First-principles data

Calculations on SnCsPBr<sub>6</sub> in P312 with vdW-DF-cx yield a formation energy of -1.1 eV/atom.
Calculations on Pd7PbSb2 in Fmmm with DFT (PBEsol) (remark: doubtful: it relaxed to a cell whose proportions differ from the given one's by over 8%) yield a formation energy of -0.4 eV/atom.
Calculations on InMg<sub>4</sub>Se<sub>5</sub> in I4/mmm with rSCAN (remark: doubtful: it includes the strain energy of another functional's geometry) yield a formation energy of -1.2 eV/atom.
Calculations on RhCdSi<sub>2</sub> in P4/nmm with DFT (r2SCAN) yield a formation energy of -0.2 eV/atom.
Calculations on Nb<sub>3</sub>HfCN<sub>2</sub> in Imm2 with RPA@r2SCAN yield a formation energy of -1.0 eV/atom.
With hybrid DFT (HSE06), we obtain for Ag<sub>3</sub>Au<sub>4</sub> in Immm a formation energy of -0.1 eV/atom.
Calculations on Ga<sub>4</sub>AsTe<sub>3</sub> in Cmmm with OFR2 (remark: doubtful: it includes the strain energy of another functional's geometry) yield a formation energy of -0.2 eV/atom.
With OFR2, we obtain for Ta<sub>2</sub>Ca<sub>3</sub>O<sub>3</sub>Te<sub>4</sub> in P6<sub>3</sub> a formation energy of -1.8 eV/atom.
With DFT-LDA, we obtain for Ti3Si in Fm-3m (remark: doubtful) a formation energy of -0.4 eV/atom.
Calculations on Li<sub>2</sub>SiSe<sub>3</sub> in Cc with hybrid DFT (HSE06) (remark: doubtful: it includes the strain energy of another functional's geometry) yield a formation energy of -1.0 eV/atom.
With MACE-MPA-0 (machine-learned potential), we obtain for ZnSiBiSb in I2<sub>1</sub>2<sub>1</sub>2<sub>1</sub> a formation energy of 0.1 eV/atom.
Calculations on SnV<sub>2</sub>WS<sub>8</sub> in P2/m with rVV10 yield a formation energy of -0.7 eV/atom.
With MS0, we obtain for Pt<sub>3</sub>ReSc<sub>2</sub>Si<sub>4</sub> in P-4m2 a formation energy of -0.8 eV/atom.
With RPA@r2SCAN, we obtain for ordered Sc<sub>0.5</sub>Ga<sub>0.25</sub>Al<sub>0.25</sub>N in P4mm a formation energy of -1.4 eV/atom.
With hybrid DFT (HSE06), we obtain for PbLa<sub>2</sub>CaO<sub>6</sub> in R-3 a formation energy of -2.7 eV/atom.
With DFT (PBEsol), we obtain for ordered Cd<sub>0.5</sub>Hg<sub>0.5</sub>S<sub>0.25</sub>Se<sub>0.75</sub> in R3m a formation energy of -0.4 eV/atom.